Computed values

Q: What does BLYP+D3 give for tetragonal CaCu2O4 [I4_1/a]?
A: The conduction-band effective mass is 2.89 m_0.

Task: estimate the r²SCAN+rVV10 result for monoclinic WMoS3Se [Cm] (biaxially strained by +1.5% in the (100) plane, cell otherwise fixed) (remark: doubtful).
Answer: conduction-band effective mass 0.55 m_0

Task: estimate the GGA-PBEsol result for rhombohedral ordered SnS1.75Te0.25 [R3m] (remark: doubtful: the gap is so narrow that the bands may be inverted).
Answer: conduction-band effective mass 0.38 m_0

Task: estimate the LDA result for an atomically thin sheet of ordered PbSe0.5Te0.5.
Answer: conduction-band effective mass 0.15 m_0

Task: estimate the WC result for tetragonal SrCaTi2O6 [I-42m] (+1.6% isotropic strain within the (001) plane) (remark: doubtful).
Answer: conduction-band effective mass 1.40 m_0

Task: estimate the r²SCAN+D3(BJ) result for monoclinic InAl3P2Sb2 [Pm] (remark: doubtful).
Answer: conduction-band effective mass 0.24 m_0

Q: What does GGA-PBEsol give for monoclinic ordered Sn0.1Si0.4Ge0.5 [Cm] (under uniaxial strain of +2.4% in the [001] direction) (remark: doubtful: the gap is so narrow that the bands may be inverted)?
A: The conduction-band effective mass is 0.13 m_0.

Q: What does GGA-PBE give for rhombohedral LiTaF3 [R-3] (remark: doubtful: the gap is so narrow that the bands may be inverted)?
A: The conduction-band effective mass is 0.18 m_0.

Task: estimate the GLLB-SC result for monoclinic Mg2Sn2S3Se [Cm].
Answer: conduction-band effective mass 0.38 m_0

Q: What does GLLB-SC give for tetragonal HfSn3O8 [I-42m]?
A: The conduction-band effective mass is 0.29 m_0.

Task: estimate the GGA-PBE result for tetragonal ordered Hf0.75Zr0.25O2 [I-42m] (+2.4% isotropic strain within the (100) plane).
Answer: conduction-band effective mass 1.42 m_0

Q: What does PW91 give for tetragonal BaCaTi2O6 [P4/mmm] (+2% strain along [001], no Poisson relaxation)?
A: The conduction-band effective mass is 0.57 m_0.

Q: What does GLLB-SC give for tetragonal AlPO4 [I-4] (-2.25% isotropic strain within the (001) plane)?
A: The conduction-band effective mass is 0.60 m_0.

Task: estimate the GGA-PBE result for goethite (HFeO2) [Pnma] (+3% isotropic strain within the (010) plane).
Answer: conduction-band effective mass 2.21 m_0

Task: estimate the LDA result for wurtzite GaP (under uniaxial strain of +2.4% in the [11-20] direction) (remark: doubtful).
Answer: conduction-band effective mass 0.17 m_0
Experiment gives unstrained GaP (F-43m) an electron mass of 0.35 m_e (298 K).

Task: estimate the optB88-vdW result for monoclinic In2GaYN4 [Pm] (under 3 GPa pressure).
Answer: conduction-band effective mass 0.12 m_0

Q: What does GGA-PBE give for LuGa3O6 [R3]?
A: The conduction-band effective mass is 0.26 m_0.

Task: estimate the r²SCAN result for orthorhombic Ba2LaTaO6 [Pmm2] (under 2 GPa pressure) (remark: doubtful: two programs disagree under PBEsol).
Answer: conduction-band effective mass 1.91 m_0

Task: estimate the PBEsol+D3 result for monoclinic InGa2Al3P6 [Cm] (under uniaxial strain of +0.8% in the [001] direction).
Answer: conduction-band effective mass 0.33 m_0

Q: What does revPBE give for wurtzite Si0.5Ge0.5 (+1.5% isotropic strain within the (0001) plane) (remark: doubtful: the gap is so narrow that the bands may be inverted)?
A: The conduction-band effective mass is 0.13 m_0.

Task: estimate the GGA-PBE result for rhombohedral AlInPAs [R3m] (+0.8% isotropic strain within the (11-20) plane).
Answer: conduction-band effective mass 0.07 m_0

Task: estimate the rev-vdW-DF2 result for β-SnSe (remark: doubtful: the gap is so narrow that the bands may be inverted).
Answer: conduction-band effective mass 0.20 m_0

Task: estimate the PBEsol+D3 result for orthorhombic In2GaP3 [Imm2].
Answer: conduction-band effective mass 0.07 m_0

Task: estimate the r²SCAN result for AgAlTe2 [I-42d].
Answer: conduction-band effective mass 0.13 m_0

Q: What does PBE+D3(BJ) give for hexagonal ScB5N6 [P-62m]?
A: The conduction-band effective mass is 0.65 m_0.

Q: What does GGA-PBE give for hexagonal ordered W0.5Mo0.5S2 [P-6m2] (+1% isotropic strain within the (0001) plane) (remark: doubtful)?
A: The conduction-band effective mass is 0.67 m_0.

Q: What does rev-vdW-DF2 give for PbSnO2 [P4mm] (+1.5% uniaxial strain along [110])?
A: The conduction-band effective mass is 0.29 m_0.

Q: What does PBE+D3 give for monoclinic Si2CO6 [C2] (under uniaxial strain of +1.2% in the [010] direction)?
A: The conduction-band effective mass is 0.54 m_0.

Q: What does r²SCAN give for tetragonal TiO2 [P4_2/mnm] (at the lattice parameters of SnO2) (remark: doubtful)?
A: The conduction-band effective mass is 1.13 m_0.
When unstrained TiO2 (anatase, I41/amd) is measured, the electron mass is 1 m_e (smallest effective mass, slightly oxygen-deficient).

Q: What does RPBE give for lonsdaleite (C) [P6_3/mmc] (biaxially strained by +1.6% in the (0001) plane, cell otherwise fixed)?
A: The conduction-band effective mass is 0.40 m_0.
In the lab, unstrained C (diamond, Fd-3m) shows an electron mass of 0.386 m_e (single crystal, conductivity, time-resolved cyclotron resonance).

Q: What does LAK give for rhombohedral Li7TaO6 [R3] (remark: doubtful)?
A: The conduction-band effective mass is 2.70 m_0.

Task: estimate the GGA-PBEsol result for tetragonal InGa2PAs2 [I-4m2].
Answer: conduction-band effective mass 0.03 m_0